With r2SCAN+rVV10, we obtain for ZrO2 in the polar orthorhombic Pca2_1 structure with Y replacing 6.25% and Ti replacing 3.12% of the cations, charge-balanced by vacancies on 1.56% of the O sites (cell and ions relaxed to zero stress, single Zr29Y2TiO63 SQS cell) a mean Bader charge of Y of 2.25 e, a mean Bader charge of Zr of 2.69 e, a mean Bader charge of Ti of 2.32 e and a mean Bader charge of O of -1.34 e.

Calculations on tetragonal (P42/nmc) ZrO2 with Y on 3.12% of the cation sites, Sc on 3.12% of the cation sites and compensating vacancies on 1.56% of the O sites (stress-free, one quasi-random Zr30YScO63 cell) with r2SCAN+rVV10 yield a mean Bader charge of Y of 2.26 e, a mean Bader charge of Zr of 2.70 e, a mean Bader charge of Sc of 2.11 e and a mean Bader charge of O of -1.35 e.